formula & symmetry & theory & energy of formation [eV/atom] \\
\hline
NaMo3O4(PO4)3 & P-1 & r²SCAN+U & -2.25 \\
BaMg9Au3 & C2/m & r2SCAN meta-GGA & -0.34 \\
Sc2CrFe3 & P63/mmc & r2SCAN meta-GGA & -0.04 \\
RaMnBi2 & I4/mmm & r²SCAN+rVV10 & -0.59 \\